β-Si3N4(0001) with 6.0 NH2 and 6.0 NH per nm², N atom (in C4H12N2Si; bonded to 2 C and Si; N-C 1.45 Å, N-Si 1.71 Å) of the adsorbed product of the step N-SiH(NMe2)2* + H → N-SiH(NMe2)(NMeCH2)* + H2 (earlier: SiH(NMe2)3 binds at N-H and loses NMe2 as HNMe2), coverage 0.67 per nm² by PBEsol ΔSCF on r2SCAN+rVV10 geometries (remark: not checked against measurements; the product may have lower forms) → core-level N 1s binding-energy shift (relative to N bonded to 2 C and Si in gaseous SiH(NMe2)3) -1.09 eV
crystalline Si(001) with a nitrided SiO₂ overlayer, N atom (bonded to 3 Si at 1.73 to 1.75 Å; 2.7 Å from the defect's centre; 0.3 Å into the amorphous SiO2 from the interface) at a regular Si-Si bond with added O (charge 0; 1.1 Å into the Si from the interface) in a stack by PBEsol ΔSCF on HSE06 geometries (remark: atoms' shifts narrowly missed their lab check; one small model of the interface) → core-level N 1s binding-energy shift (relative to the same atom without the defect) -0.02 eV, initial-state part of the N 1s shift (relative to the same atom without the defect) -0.16 eV, final-state (screening) part of the N 1s shift (relative to the same atom without the defect) 0.14 eV
(2×2)-O/Ru(0001) (0.25 ML, hcp hollow), N atom (bonded to 2 C and Ta; one of 5 alike) of intact adsorbed Ta(NMe2)5, coverage 0.99 per nm² by RPBE ΔSCF on r2SCAN+rVV10 geometries (remark: not checked against measurements; the hole is probably overscreened in this small cell) → core-level N 1s binding-energy shift (relative to N bonded to 2 C and Ta in gaseous Ta(NMe2)5, a mean over 5 such atoms, after adding the adsorbate-free surface's work function) 0.07 eV
pseudomorphic Al0.25Ga0.75N on GaN(0001), N atom (bonded to 4 Ga at 1.86 to 2.01 Å; 3.2 Å from the defect's centre; 3.5 Å into the GaN from the interface at the N face (000-1) of GaN) at an N vacancy (charge +3; 3.6 Å into the GaN from the interface at the N face (000-1) of GaN) in a stack by HSE06 ΔSCF (remark: atoms' shifts narrowly missed their lab check; one small model of the interface; the alloy is an ordered stand-in) → core-level N 1s binding-energy shift (relative to the mean line inside the GaN without the defect) 1.29 eV
hexagonal boron nitride, Al_B-Si_B associate, at the measured lattice, charge +1, atom: N with 1 B at 1.41 Å, 1 Si at 1.63 Å and 1 Al at 1.77 Å, 1.6 Å from the defect by r2SCAN ΔSCF (remark: such values missed their lab check) → core-level N 1s binding-energy shift (relative to the perfect crystal) -0.36 eV, initial-state part of the N 1s shift (relative to the perfect crystal) -0.30 eV, final-state (screening) part of the N 1s shift (relative to the perfect crystal) -0.06 eV
Si₀.₅Ge₀.₅(100)(2×1) surface with one chlorine atom bonded to each end of every dimer, N atom (bonded to 2 C, and to Ge of the surface) of intact adsorbed pyridine, coverage 0.82 per nm² by PBEsol ΔSCF on r2SCAN+rVV10 geometries (remark: not checked against measurements; one random arrangement of the alloy; a bond of the surface opens; less sure, as electrons probably drifted into a level that the hole pulls down) → core-level N 1s binding-energy shift (relative to N bonded to 2 C in gaseous pyridine) 1.52 eV
hydroxylated monoclinic HfO₂(001) surface (7.6 bridging OH/nm²), N atom (in C8H25N4Sn; bonded to H, 2 C and Sn; donating an H bond to O) of reacted Sn(NMe2)4 (turned into C8H25N4Sn (with H from the slab, on Hf and O)), coverage 0.95 per nm² by PBEsol ΔSCF on r2SCAN+rVV10 geometries (remark: not checked against measurements; other products may be lower) → core-level N 1s binding-energy shift (relative to N bonded to 2 C and Sn in gaseous Sn(NMe2)4) 1.36 eV
silicon (100) surface (2×1) whose dimers each carry one hydrogen atom and one OH group, with all the groups on the same side of the row, N atom (in a molecule with no bond to the surface; bonded to 3 C; one of 2 alike) of intact adsorbed 1,3-dimethylimidazol-2-ylidene, coverage 0.85 per nm² by r2SCAN ΔSCF on r2SCAN+rVV10 geometries (remark: not checked against measurements; the surface is metastable, as it has a lower form; at best metastable, as a reacted form is lower; less sure, as electrons probably drifted into a level that the hole pulls down) → core-level N 1s binding-energy shift (relative to N bonded to 3 C in gaseous IMe) 0.23 eV, final-state (screening) part of the N 1s shift (relative to N bonded to 3 C in gaseous IMe) -1.28 eV
pristine palladium (111) substrate, N atom (in H6NSi3; bonded to 3 Si, and to Pd of the surface) of reacted trisilylamine (split into H6NSi3 (on Pd) and 3 × H (on Pd)), coverage 0.95 per nm² by r2SCAN ΔSCF on r2SCAN+rVV10 geometries (remark: not checked against measurements; other products may be lower) → core-level N 1s binding-energy shift (relative to N bonded to 3 Si in gaseous SiH3(NSi2H6), after adding the adsorbate-free surface's work function) -1.58 eV, initial-state part of the N 1s shift (relative to N bonded to 3 Si in gaseous SiH3(NSi2H6), after adding the adsorbate-free surface's work function) 1.68 eV, final-state (screening) part of the N 1s shift (relative to N bonded to 3 Si in gaseous SiH3(NSi2H6), after adding the adsorbate-free surface's work function) -3.26 eV
SiO2 on Si3N4, N atom (bonded to 3 Si at 1.71 to 1.78 Å; 3.2 Å from the defect's centre; 0.8 Å into the amorphous SiO2 from the interface) at an N vacancy with added Cl (charge 0; 1.9 Å into the amorphous SiO2 from the interface) in a stack by PBEsol ΔSCF on HSE06 geometries (remark: atoms' shifts narrowly missed their lab check; one small model of the interface; atoms move off their sites) → core-level N 1s binding-energy shift (relative to the same atom without the defect) 1.03 eV, initial-state part of the N 1s shift (relative to the same atom without the defect) 1.14 eV, final-state (screening) part of the N 1s shift (relative to the same atom without the defect) -0.11 eV
half-monolayer (2×1) phase of O in triply coordinated sites on Mo(110), N atom (bonded to 2 C and Hf, and to Mo of the surface; one of 2 alike) of intact adsorbed HfCp(NMe2)3, coverage 0.89 per nm² by r2SCAN ΔSCF on r2SCAN+rVV10 geometries (remark: not checked against measurements; at best metastable, as a reacted form is lower) → core-level N 1s binding-energy shift (relative to N bonded to 2 C and Hf in gaseous HfCp(NMe2)3, a mean over 3 such atoms, after adding the adsorbate-free surface's work function) 0.33 eV, initial-state part of the N 1s shift (relative to N bonded to 2 C and Hf in gaseous HfCp(NMe2)3, a mean over 3 such atoms, after adding the adsorbate-free surface's work function) 2.44 eV, final-state (screening) part of the N 1s shift (relative to N bonded to 2 C and Hf in gaseous HfCp(NMe2)3, a mean over 3 such atoms, after adding the adsorbate-free surface's work function) -2.11 eV
TiO₂(001) (anatase, hydroxylated, terminal OH at 4.7 nm⁻²), N atom (bonded to H, N and C) of intact adsorbed benzotriazole, coverage 0.78 per nm² by HSE06 ΔSCF on r2SCAN+rVV10 geometries (remark: not checked against measurements; the real surface's full reconstruction is left out) → core-level N 1s binding-energy shift (relative to N bonded to H, C and N in gaseous benzotriazole) -0.09 eV